Within rev-vdW-DF2 on r2SCAN+rVV10 geometries, the reaction Si-O + NH3 → Si-NH2 + H-O of one molecule with one Si-O bond in low-k organosilicate glass (SiCOH) with a 1:3 CH3:Si ratio (Si30C10O55H30 supercell) (at one 1.62 Å bond picked for a low transition state, with the attacked Si bonded to 4 O, and the leaving O to 2 Si at an angle of 122° to the bond) (remark: not checked against measurements; the glass is a bond-switching model; the starting state may be no true minimum) is found to have an E(pre-reaction complex) − E(empty glass) − E(free molecule) of -0.42 eV.
The reaction Si-O + HF → Si-F + H-O of one molecule with one Si-O bond in densified amorphous SiO2 (at one 1.65 Å bond picked for a low transition state, with the attacked Si bonded to 4 O, and the leaving O to 2 Si at an angle of 124° to the bond) was studied in rev-vdW-DF2 on r2SCAN+rVV10 geometries (remark: not checked against measurements; the glass is a bond-switching model), where its E(pre-reaction complex) − E(empty glass) − E(free molecule) equals 0.03 eV.
The reaction Hf-O + H2 → Hf-H + H-O of one molecule with one Hf-O bond in amorphous HfO2 (at one 2.17 Å bond picked as typical, with the attacked Hf bonded to 7 O, and the leaving O to 4 Hf at angles of 101°, 106° and 130° to the bond) was studied in rev-vdW-DF2 on r2SCAN+rVV10 geometries (remark: not checked against measurements; a learned potential made the glass; the search is unsure in glasses with a metal), where its E(pre-reaction complex) − E(empty glass) − E(free molecule) equals 0.44 eV.
The reaction Ca-O + H2O → Ca-OH + H-O of one molecule with one Ca-O bond in a-CaMgSi2O6 (at one 2.45 Å bond picked for a low transition state and for a low product, with the attacked Ca bonded to 5 O, and the leaving O to 1 Si, 1 Mg and 1 Ca at angles of 98° and 137° to the bond) was studied in PBE0-D3(BJ) on r2SCAN+rVV10 geometries (remark: not checked against measurements; a learned potential made the glass; other bonds change too; the search is unsure in glasses with a metal), where its E(pre-reaction complex) − E(empty glass) − E(free molecule) equals -0.78 eV.
Within rev-vdW-DF2 on r2SCAN+rVV10 geometries, the reaction P-O + HCl → P-Cl + H-O of one molecule with one P-O bond in Si32P4O74 supercell representing PSG with Si/P = 8 (at one 1.57 Å bond picked as typical, with the attacked P bonded to 4 O, and the leaving O to 1 P and 1 Si at an angle of 122° to the bond) (remark: not checked against measurements; the glass is a bond-switching model) is found to have an E(pre-reaction complex) − E(empty glass) − E(free molecule) of -0.44 eV.
The reaction Si-O + H2 → Si-H + H-O of one molecule with one Si-O bond in fluorinated silicate glass (SiOF) containing 7 at.% F (Si36F8O68 cell) (at one 1.62 Å bond picked for a low transition state, with the attacked Si bonded to 1 F and 3 O, and the leaving O to 2 Si at an angle of 122° to the bond) was studied in r2SCAN on r2SCAN+rVV10 geometries (remark: not checked against measurements; the glass is a bond-switching model), where its E(pre-reaction complex) − E(empty glass) − E(free molecule) equals 0.02 eV.
The reaction Si-C + H2 → Si-H + H-C of one molecule with one Si-C bond in SiOCN (amorphous, 11 at% H, model formula Si40O40N18C10H14) (at one 1.98 Å bond picked for a low product, with the attacked Si bonded to 3 O and 1 C, and the leaving C to 2 H and 2 Si at angles of 101°, 102° and 140° to the bond) was studied in r2SCAN on r2SCAN+rVV10 geometries (remark: not checked against measurements; the glass is a bond-switching model), where its E(pre-reaction complex) − E(empty glass) − E(free molecule) equals -0.05 eV.
The reaction Ge-O + H2O → Ge-OH + H-O of one molecule with one Ge-O bond in a-GeO2 (at one 1.77 Å bond picked for a low transition state and for a low product, with the attacked Ge bonded to 4 O, and the leaving O to 2 Ge at an angle of 114° to the bond) was studied in r2SCAN+rVV10 (remark: not checked against measurements; a learned potential made the glass), where its E(pre-reaction complex) − E(empty glass) − E(free molecule) equals -0.67 eV.
The reaction Si-C + H2S → Si-SH + H-C of one molecule with one Si-C bond in amorphous SiCN:H dielectric whose H atomic fraction is 39% (represented by Si36N22C28H54) (at one 1.89 Å bond picked for a low transition state and for a low product, with the attacked Si bonded to 1 H, 1 N and 2 C, and the leaving C to 1 H and 3 Si at angles of 90°, 110° and 146° to the bond) was studied in r2SCAN on r2SCAN+rVV10 geometries (remark: not checked against measurements; the glass is a bond-switching model), where its E(pre-reaction complex) − E(empty glass) − E(free molecule) equals -0.19 eV.
The reaction Si-C + HF → Si-F + H-C of one molecule with one Si-C bond in organosilicate glass (SiCOH) with CH2 as a quarter of its bridges (modelled as Si32C16O48H32) (at one 1.85 Å bond picked for a low transition state, with the attacked Si bonded to 2 O and 2 C, and the leaving C to 2 H and 2 Si at angles of 107°, 108° and 120° to the bond) was studied in r2SCAN+rVV10 (remark: not checked against measurements; the glass is a bond-switching model), where its E(pre-reaction complex) − E(empty glass) − E(free molecule) equals -0.54 eV.
Within r2SCAN on r2SCAN+rVV10 geometries, the reaction Si-H + H2 → Si-H + H2 of one molecule with one Si-H bond in a-Si:H with 10 at.% H (H12Si108 model) (at one 1.49 Å bond picked for a low transition state, with the attacked Si bonded to 2 H and 2 Si, and the leaving H to 1 Si) (remark: not checked against measurements; a learned potential made the glass; some cells of the glass have a lower form) is found to have an E(pre-reaction complex) − E(empty glass) − E(free molecule) of -0.04 eV.
The reaction Ta-O + H2 → Ta-H + H-O of one molecule with one Ta-O bond in a-Ta2O5 (at one 1.98 Å bond picked for a low transition state and for a low product, with the attacked Ta bonded to 5 O, and the leaving O to 2 Ta at an angle of 105° to the bond) was studied in r2SCAN on r2SCAN+rVV10 geometries (remark: not checked against measurements; a learned potential made the glass; the search is unsure in glasses with a metal), where its E(pre-reaction complex) − E(empty glass) − E(free molecule) equals 0.04 eV.
Within rev-vdW-DF2 on r2SCAN+rVV10 geometries, the reaction Si-H + CH3OH → Si-OCH3 + H2 of one molecule with one Si-H bond in Si44N62H26 supercell representing amorphous SiN:H with 20 at% H (at one 1.47 Å bond picked as typical, with the attacked Si bonded to H at 1.47, N at 1.69, N at 1.70 and N at 1.71 Å, and the leaving H to 1 Si) (remark: not checked against measurements; the glass is a bond-switching model) is found to have an E(pre-reaction complex) − E(empty glass) − E(free molecule) of -0.90 eV.
Within r2SCAN on r2SCAN+rVV10 geometries, the reaction Si-OH + HCl → Si-Cl + H2O of one molecule with one Si-OH bond in a-SiO2 with OH:Si = 1:6 (Si36O75H6 cell) (at one 1.61 Å bond picked for a low transition state, with the attacked Si bonded to 4 O, and the leaving O to 1 H and 1 Si at an angle of 125° to the bond) (remark: not checked against measurements; the glass is a bond-switching model) is found to have an E(pre-reaction complex) − E(empty glass) − E(free molecule) of -0.04 eV.
The reaction B-O + H2 → B-H + H-O of one molecule with one B-O bond in amorphous Si28B6P4O75 (BPSG, 3 B : 2 P : 14 Si) (at one 1.35 Å bond picked as typical, with the attacked B bonded to 3 O, and the leaving O to 1 B and 1 Si at an angle of 149° to the bond) was studied in PBE0-D3(BJ) on r2SCAN+rVV10 geometries (remark: not checked against measurements; the glass is a bond-switching model), where its E(pre-reaction complex) − E(empty glass) − E(free molecule) equals -0.11 eV.
The reaction Si-O + NH3 → Si-NH2 + H-O of one molecule with one Si-O bond in a-Si4O5N2 (at one 1.62 Å bond picked as typical, with the attacked Si bonded to 3 O and 1 N, and the leaving O to 2 Si at an angle of 124° to the bond) was studied in PBE0-D3(BJ) on r2SCAN+rVV10 geometries (remark: not checked against measurements; a learned potential made the glass), where its E(pre-reaction complex) − E(empty glass) − E(free molecule) equals -0.26 eV.
The reaction Hf-O + HF → Hf-F + H-O of one molecule with one Hf-O bond in a-Hf2Si2O5N2 (at one 2.04 Å bond picked for a low transition state, with the attacked Hf bonded to 2 N and 3 O, and the leaving O to 3 Hf at angles of 100° and 143° to the bond) was studied in rev-vdW-DF2 on r2SCAN+rVV10 geometries (remark: not checked against measurements; a learned potential made the glass; the search is unsure in glasses with a metal), where its E(pre-reaction complex) − E(empty glass) − E(free molecule) equals -0.79 eV.
The reaction Si-Si + H2O → Si-OH + H-Si of one molecule with one Si-Si bond in silicon-rich hydrogenated amorphous silicon nitride (SiN:H) with 13% H (modelled as Si52N56H16) (at one 2.34 Å bond picked as typical, with the attacked Si bonded to 3 N and 1 Si, and the leaving Si to 2 N and 2 Si at angles of 98°, 118° and 121° to the bond) was studied in r2SCAN on r2SCAN+rVV10 geometries (remark: not checked against measurements; the glass is a bond-switching model), where its E(pre-reaction complex) − E(empty glass) − E(free molecule) equals 0.90 eV.
Within r2SCAN on r2SCAN+rVV10 geometries, the reaction Si-N + NH3 → Si-NH2 + H-N of one molecule with one Si-N bond in amorphous Si2N2O (at one 1.69 Å bond picked as typical, with the attacked Si bonded to 1 O and 3 N, and the leaving N to 3 Si at angles of 90° and 156° to the bond) (remark: not checked against measurements; a learned potential made the glass) is found to have an E(pre-reaction complex) − E(empty glass) − E(free molecule) of 1.26 eV.
Within r2SCAN+rVV10, the reaction Si-N + HF → Si-F + H-N of one molecule with one Si-N bond in SiBCN (amorphous, 8 at% H, model formula Si28B24N54C8H10) (at one 1.8 Å bond picked for a low transition state, with the attacked Si bonded to 3 N and 1 C, and the leaving N to 3 Si at angles of 100° and 107° to the bond) (remark: not checked against measurements; the glass is a bond-switching model; this glass's gap and easiest reactions may be those of defects) is found to have an E(pre-reaction complex) − E(empty glass) − E(free molecule) of -0.91 eV.
Within r2SCAN on r2SCAN+rVV10 geometries, the reaction Si-O + H2 → Si-H + H-O of one molecule with one Si-O bond in organosilica glass (SiCOH) with equimolar CH3 and Si (model composition Si22C22O33H66) (at one 1.63 Å bond picked as typical, with the attacked Si bonded to 3 O and 1 C, and the leaving O to 2 Si at an angle of 133° to the bond) (remark: not checked against measurements; the glass is a bond-switching model) is found to have an E(pre-reaction complex) − E(empty glass) − E(free molecule) of 0.22 eV.
Within PBE0-D3(BJ) on r2SCAN+rVV10 geometries, the reaction Si-O + H2O → Si-OH + H-O of one molecule with one Si-O bond in a-La2Si2O7 (at one 1.64 Å bond picked as typical, with the attacked Si bonded to 4 O, and the leaving O to 1 Si and 2 La at angles of 95° and 118° to the bond) (remark: not checked against measurements; a learned potential made the glass; other bonds change too; the search is unsure in glasses with a metal) is found to have an E(pre-reaction complex) − E(empty glass) − E(free molecule) of -0.28 eV.
Within PBE0-D3(BJ) on r2SCAN+rVV10 geometries, the reaction Al-O + H2O → Al-OH + H-O of one molecule with one Al-O bond in a-Al3O3N (at one 1.72 Å bond picked as typical, with the attacked Al bonded to 3 O and 1 N, and the leaving O to 3 Al at angles of 109° and 144° to the bond) (remark: not checked against measurements; a learned potential made the glass; other bonds change too; the search is unsure in glasses with a metal; includes a lasting rearrangement of the glass) is found to have an E(pre-reaction complex) − E(empty glass) − E(free molecule) of 1.11 eV.
Within r2SCAN+rVV10, the reaction Si-CH3 + HCl → Si-Cl + CH4 of one molecule with one Si-CH3 bond in organosilicate glass (SiCOH) with two methyl groups to three Si (modelled as Si27C18O45H54) (at one 1.85 Å bond picked as typical, with the attacked Si bonded to 3 O and 1 C, and the leaving C to 3 H and 1 Si at angles of 108°, 112° and 113° to the bond) (remark: not checked against measurements; the glass is a bond-switching model) is found to have an E(pre-reaction complex) − E(empty glass) − E(free molecule) of -0.40 eV.